According to LAK on r2SCAN geometries, an O atom (bonded to 2 In and 1 Ga; 2.78 Å from the defect) at an O vacancy holding one H (charge -1; as H on metal; the missing O was bonded to 3 In and 1 Ga; nearest metals Zn at 1.4 Å, In at 1.8 Å, In at 2.3 Å, Ga at 3.0 Å and Ga at 3.5 Å) in low-density amorphous InGaZnO$_4$ (5.53 g/cm³) (remark: such values missed their lab check; a learned potential made the glass; metals trap two of the electrons, and in HSE06 such forms are almost never as stable as charge +1; includes a lasting rearrangement of the glass; the sign means little, as η is near 1) has a quadrupole coupling C_Q of ¹⁷O of -4.31 MHz.